Simulation summary

formula; system; functional; remark; mean energy of the minority-spin Ti d level in the conduction band (above the valence band edge) [eV]; bottom of the minority-spin Ti d level in the conduction band (above the valence band edge) [eV]; top of the minority-spin Ti d level in the conduction band (above the valence band edge) [eV]; filling fraction of the minority-spin Ti d level resonant with the conduction band [%]; share on Ti of the minority-spin Ti d level in the conduction band [%]
β-Ga2O3 (C2/m) with Ti on 8.33% of the Ga sites (3.2×10²¹ cm⁻³); periodic array of neutral dopants, site beside 6 O, at the undoped r2SCAN lattice, no spin-orbit coupling; r²SCAN; "not checked against measurements; dopant states pin the Fermi level, so the carrier count is an estimate"; 5.96; 4.91; 8.22; 0.0; 65